Computed values

We ran optB88-vdW//rev-vdW-DF2 on the surface reaction SiH2Cl2* → SiH2Cl* + Cl* on the silicon-terminated (111) face of C54-phase TiSi2 at an initial CH3 coverage of 10.3 per nm² (simulation cell of 1.36 nm² in the surface plane) (remark: the same calculation in rev-vdW-DF2 missed its lab check on clean surfaces' barriers; the layer has a lower arrangement that the search missed; the surface itself rearranges; the layer rearranges into a lower form than its reference; may include a further rebuilding of the surface; the barrier may be too low, as DFT didn't follow the whole path) and found that its apparent activation energy relative to the gas-phase reactant is 1.84 eV.